We ran a hydrogen-like model (on r2SCAN+rVV10's band mass) on Bi-site Zr in rhombohedral Bi2Se3 (space group R-3m, rhombohedral) (remark: a hydrogen-like estimate) and found that its donor ionisation energy EC − ED calculated with HSE06 is 0.00 eV and its deepest defect transition level measured from the nearer of the VBM and CBM (HSE06) is 0.00 eV.
We ran the study of a defect in HSE06 (with r2SCAN+rVV10's lattice and size correction) on Bi-site W in rhombohedral Bi4Te3Se3 (space group R3m, rhombohedral) and found that its donor ionisation energy EC − ED calculated with HSE06 is 0.20 eV and its deepest defect transition level measured from the nearer of the VBM and CBM (HSE06) is 0.24 eV.
When V on Mg's site in Mg2Al2Se3S2 (space group P-3m1) is calculated with the study of a defect in HSE06 (with r2SCAN+rVV10's lattice and size correction), the donor ionisation energy EC − ED calculated with HSE06 is 1.65 eV and the deepest defect transition level measured from the nearer of the VBM and CBM (HSE06) is 0.79 eV.
We ran the study of a defect in HSE06 (with r2SCAN+rVV10's lattice and size correction) on the Co interstitial in rhombohedral ZrSnO3 (space group R-3, rhombohedral) and found that its donor ionisation energy EC − ED calculated with HSE06 is 0.83 eV, its acceptor transition level of the defect above the valence band maximum (HSE06) is 2.15 eV and its deepest defect transition level measured from the nearer of the VBM and CBM (HSE06) is 0.83 eV.
When Bi-site Hf in tetragonal Bi2O2Se (space group I4/mmm, tetragonal) is calculated with a hydrogen-like model (on r2SCAN's band mass) (remark: a hydrogen-like estimate), the donor ionisation energy EC − ED calculated with HSE06 is 0.00 eV and the deepest defect transition level measured from the nearer of the VBM and CBM (HSE06) is 0.00 eV.
When the Zn interstitial in wurtzite InSb (space group P63mc, hexagonal) is calculated with the study of a defect in HSE06 (with r2SCAN+rVV10's lattice and size correction), the donor ionisation energy EC − ED calculated with HSE06 is 0.20 eV and the deepest defect transition level measured from the nearer of the VBM and CBM (HSE06) is 0.17 eV.
We ran the study of a defect in HSE06 (with r2SCAN's lattice and size correction) on Sb-site Zr in orthorhombic InSbSe3 (space group Pnma, orthorhombic) and found that its donor ionisation energy EC − ED calculated with HSE06 is 0.02 eV and its deepest defect transition level measured from the nearer of the VBM and CBM (HSE06) is 0.02 eV.
We ran the study of a defect in HSE06 (with r2SCAN+rVV10's lattice and size correction) on Sr-site vanadium in orthorhombic SrSn2O3 (space group Pcca, orthorhombic) and found that its donor ionisation energy EC − ED calculated with HSE06 is 1.28 eV and its deepest defect transition level measured from the nearer of the VBM and CBM (HSE06) is 1.28 eV.
When Mg-site Bi in trigonal MgCd7O8 (space group P3m1, trigonal) is calculated with a hydrogen-like model (on r2SCAN's band mass) (remark: a hydrogen-like estimate), the donor ionisation energy EC − ED calculated with HSE06 is 0.02 eV.
We ran the study of a defect in HSE06 (with r2SCAN's lattice and size correction) on the Sr interstitial in monoclinic Ca2WO5 (space group P21/c, monoclinic) and found that its donor ionisation energy EC − ED calculated with HSE06 is 0.42 eV, its acceptor transition level of the defect above the valence band maximum (HSE06) is 3.89 eV and its deepest defect transition level measured from the nearer of the VBM and CBM (HSE06) is 0.75 eV.
We ran the study of a defect in HSE06 (with r2SCAN+rVV10's lattice and size correction) on Mg-site As in monoclinic Mg2CdSe3 (space group Cc, monoclinic) and found that its donor ionisation energy EC − ED calculated with HSE06 is 0.80 eV, its acceptor transition level of the defect above the valence band maximum (HSE06) is 2.54 eV and its deepest defect transition level measured from the nearer of the VBM and CBM (HSE06) is 0.80 eV.
When Cd-site Ga in tetragonal Mg3CdTe4 (space group P-4m2, tetragonal) is calculated with the study of a defect in HSE06 (with r2SCAN+rVV10's lattice and size correction), the donor ionisation energy EC − ED calculated with HSE06 is 0.64 eV, the acceptor transition level of the defect above the valence band maximum (HSE06) is 2.36 eV and the deepest defect transition level measured from the nearer of the VBM and CBM (HSE06) is 0.64 eV.
We ran the study of a defect in HSE06 (with r2SCAN's lattice and size correction) on Mg-site Tl in trigonal MgZn4O5 (space group P3m1, trigonal) and found that its donor ionisation energy EC − ED calculated with HSE06 is 0.20 eV, its acceptor transition level of the defect above the valence band maximum (HSE06) is 2.68 eV and its deepest defect transition level measured from the nearer of the VBM and CBM (HSE06) is 0.20 eV.
We ran the study of a defect in HSE06 (with r2SCAN's lattice and size correction) on In-site Mn in orthorhombic InGaN2 (space group Pmc21, orthorhombic) and found that its donor ionisation energy EC − ED calculated with HSE06 is 1.04 eV, its acceptor transition level of the defect above the valence band maximum (HSE06) is 1.34 eV and its deepest defect transition level measured from the nearer of the VBM and CBM (HSE06) is 0.55 eV.
When the Cl interstitial in orthorhombic Ag2HgSnS4 (space group Pmn21, orthorhombic) is calculated with the study of a defect in HSE06 (with r2SCAN+rVV10's lattice and size correction), the donor ionisation energy EC − ED calculated with HSE06 is 0.40 eV, the acceptor transition level of the defect above the valence band maximum (HSE06) is 0.70 eV and the deepest defect transition level measured from the nearer of the VBM and CBM (HSE06) is 0.40 eV.
We ran the study of a defect in HSE06 (with r2SCAN's lattice and size correction) on Cd-site Ir in rhombohedral CdAlSbSe (space group R3m, rhombohedral) and found that its donor ionisation energy EC − ED calculated with HSE06 is 1.22 eV, its acceptor transition level of the defect above the valence band maximum (HSE06) is 1.24 eV and its deepest defect transition level measured from the nearer of the VBM and CBM (HSE06) is 0.06 eV.
When Sr-site Ru in monoclinic SrBi2O4 (space group C2/m, monoclinic) is calculated with the study of a defect in HSE06 (in r2SCAN+rVV10's lattice), the donor ionisation energy EC − ED calculated with HSE06 is 0.95 eV, the acceptor transition level of the defect above the valence band maximum (HSE06) is 2.83 eV and the deepest defect transition level measured from the nearer of the VBM and CBM (HSE06) is 1.83 eV.
When Si-site N in moissanite-6H (SiC) is calculated with the study of a defect in HSE06 (with r2SCAN's lattice and size correction), the donor ionisation energy EC − ED calculated with HSE06 is 0.98 eV, the acceptor transition level of the defect above the valence band maximum (HSE06) is 2.24 eV and the deepest defect transition level measured from the nearer of the VBM and CBM (HSE06) is 0.98 eV.
When Ni on In's site in InAlN2 (space group Pmc21) is calculated with the study of a defect in HSE06 (in r2SCAN's lattice), the donor ionisation energy EC − ED calculated with HSE06 is 2.46 eV, the acceptor transition level of the defect above the valence band maximum (HSE06) is 1.49 eV and the deepest defect transition level measured from the nearer of the VBM and CBM (HSE06) is 1.04 eV.
We ran the study of a defect in HSE06 (with r2SCAN's lattice and size correction) on S on Si's site in SiO2 (space group Pm-3m) and found that its donor ionisation energy EC − ED calculated with HSE06 is 5.14 eV, its acceptor transition level of the defect above the valence band maximum (HSE06) is 6.45 eV and its deepest defect transition level measured from the nearer of the VBM and CBM (HSE06) is 2.21 eV.
When antisite Ge on the Be sublattice in tetragonal Be2GeSiN4 (space group I-4, tetragonal) is calculated with the study of a defect in HSE06 (with r2SCAN's lattice and size correction), the donor ionisation energy EC − ED calculated with HSE06 is 0.77 eV and the deepest defect transition level measured from the nearer of the VBM and CBM (HSE06) is 0.77 eV.
We ran the study of a defect in HSE06 (with r2SCAN's lattice and size correction) on the N interstitial in triclinic Sc4Ti3O12 (space group P-1, triclinic) and found that its donor ionisation energy EC − ED calculated with HSE06 is 2.02 eV, its acceptor transition level of the defect above the valence band maximum (HSE06) is 2.55 eV and its deepest defect transition level measured from the nearer of the VBM and CBM (HSE06) is 2.12 eV.
When Hf-site Ti in monoclinic SrHfGeO5 (space group C2/c, monoclinic) is calculated with the study of a defect in HSE06 (with r2SCAN's lattice and size correction), the donor ionisation energy EC − ED calculated with HSE06 is 4.42 eV, the acceptor transition level of the defect above the valence band maximum (HSE06) is 4.25 eV and the deepest defect transition level measured from the nearer of the VBM and CBM (HSE06) is 1.26 eV.
When the Zr interstitial in 1T-HfSe2 is calculated with a hydrogen-like model (on r2SCAN+rVV10's band mass) (remark: a hydrogen-like estimate), the donor ionisation energy EC − ED calculated with HSE06 is 0.01 eV.
When Ca-site Ga in monoclinic Ca11Al14O32 (space group C2, monoclinic) is calculated with the study of a defect in HSE06 (with r2SCAN's lattice and size correction), the donor ionisation energy EC − ED calculated with HSE06 is 1.50 eV, the acceptor transition level of the defect above the valence band maximum (HSE06) is 3.44 eV and the deepest defect transition level measured from the nearer of the VBM and CBM (HSE06) is 1.50 eV.
When Nb on Zr's site in Hf7ZrO16 (space group P-1) is calculated with the study of a defect in HSE06 (with r2SCAN's lattice and size correction), the donor ionisation energy EC − ED calculated with HSE06 is 2.09 eV, the acceptor transition level of the defect above the valence band maximum (HSE06) is 4.30 eV and the deepest defect transition level measured from the nearer of the VBM and CBM (HSE06) is 2.09 eV.
We ran the study of a defect in HSE06 (with r2SCAN's lattice and size correction) on Sr on Na's site in Na3ErV2O8 (space group P21/c) (remark: 4f levels left out) and found that its donor ionisation energy EC − ED calculated with HSE06 is 1.23 eV and its deepest defect transition level measured from the nearer of the VBM and CBM (HSE06) is 1.23 eV.
We ran the study of a defect in HSE06 (with r2SCAN's lattice and size correction) on the In interstitial in orthorhombic Sm3NS3 (space group Pnma, orthorhombic) (remark: 4f levels left out) and found that its donor ionisation energy EC − ED calculated with HSE06 is 0.10 eV and its deepest defect transition level measured from the nearer of the VBM and CBM (HSE06) is 1.07 eV.
When Zn-site Rh in monoclinic ZnBe2Se3 (space group Cc, monoclinic) is calculated with the study of a defect in HSE06 (with r2SCAN's lattice and size correction), the donor ionisation energy EC − ED calculated with HSE06 is 2.80 eV, the acceptor transition level of the defect above the valence band maximum (HSE06) is 1.60 eV and the deepest defect transition level measured from the nearer of the VBM and CBM (HSE06) is 1.60 eV.
We ran the study of a defect in HSE06 (with r2SCAN+rVV10's lattice and size correction) on a native Se interstitial in monoclinic As2SeS2 (space group P21/c, monoclinic) and found that its donor ionisation energy EC − ED calculated with HSE06 is 1.65 eV and its deepest defect transition level measured from the nearer of the VBM and CBM (HSE06) is 0.18 eV.
We ran the study of a defect in HSE06 (with r2SCAN+rVV10's lattice and size correction) on N-site S in orthorhombic C2N2 (space group Pbca, orthorhombic) and found that its donor ionisation energy EC − ED calculated with HSE06 is 3.06 eV, its acceptor transition level of the defect above the valence band maximum (HSE06) is 5.74 eV and its deepest defect transition level measured from the nearer of the VBM and CBM (HSE06) is 3.02 eV.
We ran the study of a defect in HSE06 (with r2SCAN's lattice and size correction) on O-site Cl in monoclinic CaTiGeO5 (space group C2/c, monoclinic) and found that its donor ionisation energy EC − ED calculated with HSE06 is 0.49 eV, its acceptor transition level of the defect above the valence band maximum (HSE06) is 4.03 eV and its deepest defect transition level measured from the nearer of the VBM and CBM (HSE06) is 0.49 eV.